Calculated properties

r²SCAN run on AuPdAgMg in Pmmm, #47 finished: intrinsic resistivity at 300 K = 4.0 μΩ cm
r²SCAN run on Zr3C2As in P63/mmc, #194 finished: intrinsic resistivity at 300 K = 27.8 μΩ cm
GGA-PBEsol run on CuAg7 in Fm-3m, #225, in the Pt7Cu lattice finished: intrinsic resistivity at 300 K = 1.6 μΩ cm
GGA-PBEsol run on AgAuZr2 in Pmmm, #47, in the Zr2AuZn lattice finished: intrinsic resistivity at 300 K = 20.7 μΩ cm
r²SCAN run on Al3Ir in P-3m1, #164 finished: intrinsic resistivity at 300 K = 10.9 μΩ cm
r²SCAN run on Ta3HfC4 in Cmmm, #65 finished: intrinsic resistivity at 300 K = 22.8 μΩ cm
GGA-PBEsol run on K2HfNbO6 in Fm-3m (remark: doubtful) finished: intrinsic resistivity at 300 K = 40.4 μΩ cm
r²SCAN run on CuScY in I4mm, #107 finished: intrinsic resistivity at 300 K = 114.6 μΩ cm
r²SCAN run on MgIr2In in P4/mmm finished: intrinsic resistivity at 300 K = 3.3 μΩ cm
r²SCAN run on Pd3Sr2Ge in R-3m, #166 finished: intrinsic resistivity at 300 K = 24.1 μΩ cm
GGA-PBEsol run on TiRu5Si4 in P4/mmm, #123 finished: intrinsic resistivity at 300 K = 10.8 μΩ cm
r²SCAN run on ZrHfRu2 in Fm-3m finished: intrinsic resistivity at 300 K = 7.0 μΩ cm